Computed values

| compound | space group | system | theory | remark | result |
|---|---|---|---|---|---|
| VSiSb | P4/nmm, No. 129 | neutral N interstitial (N(i)), 24-atom simulation cell | DFT-r2SCAN | - | largest shift of a host atom 0.127 Å |
| In2TeS | Pmn21 | (110) surface, 6.3 Å film | DFT-r2SCAN | doubtful | computed band gap 2.04 eV |
| MgScIr2Ga2 | P-3m1, No. 164 | (11-20) face, 6.5-Å-thick slab | DFT-r2SCAN | - | work function 4.47 eV |
| B19 WIr | - | (110) face, 8.2-Å-thick slab | DFT-PBEsol | - | surface energy 3.71 J/m2 |
| Hf2PtNiGe2 | Cm, No. 8 | - | DFT-HSE06 | - | lattice constant a 7.310 Å; lattice constant b 4.222 Å; lattice constant c 7.311 Å; density 11.80 g/cm³; mean distance to the nearest neighbour 2.538 Å; mean distance from Ni to its 8 nearest neighbours 2.547 Å |
| Ba4Se2IBr | P2/m | neutral I vacancy, 32-atom cell, from the pure elements | PET-OMAD-S (machine-learned potential) | - | formation energy 3.29 eV |
| ordered In0.25Ga0.75Se0.75S0.25 | - | Si incorporated on the Ga sublattice (Si(Ga)) (next to 1 In, 1 S and 2 Se) in a sheet, 1 out of 12 | DFT-HSE06 | doubtful | substitution energy 2.26 eV |
| CaHgI2 | R-3m | (11-20) surface, 19.7 Å film | DFT-r2SCAN | - | electron affinity 2.34 eV |
| SnSi6Ge5 | P1, No. 1 | - | MACE-MPA-0 (machine-learned potential) | - | formation energy 0.23 eV/atom |
| RuCo4Ni3 | Pmm2, No. 25 | (110) face, 6.1-Å-thick slab | DFT-HSE06 | doubtful: it includes the strain energy of another functional's geometry | surface energy 1.70 J/m2 |
| thallium tetracyanoborate (TlBC4N4) | C2/c, No. 15 | neutral Ar interstitial (Ar(i)), 40-atom simulation cell | DFT (LDA) | - | computed widest gap near the Fermi level 5.163 eV; computed gap between filled and empty levels 5.163 eV |
| Y2NO | R-3m, No. 166 | C incorporated on the N sublattice (C(N)), 1 out of 7 | DFT-HSE06 | - | substitution energy 2.01 eV |
| graţianite (MnBi2S4) | - | neutral missing Bi atom (v(Bi)) (7-fold site), 28-atom cell, μi = μi(pure element) | DFT-PBEsol | not the ground state | formation energy 1.33 eV |
| Ru2AlSi | P4/mmm, No. 123 | Cu incorporated on the Ru sublattice (Cu(Ru)), 1 out of 16 | DFT-r2SCAN | doubtful | substitution energy 1.03 eV |
| ordered W0.1875Mo0.8125 | Amm2, No. 38 | neutral Mo on the W site (Mo(W)) (next to 7 Mo and 1 W), 32-atom simulation cell | DFT-r2SCAN | - | mean outward shift of the defect site's first shell of neighbours -0.002 Å; largest shift of a host atom 0.003 Å |
| MgLaSn | P4/nmm, No. 129 | (100) face, 13.8-Å-thick slab | DFT-r2SCAN | - | density of states within about 0.2 eV of the Fermi level 0.761 states/eV per atom |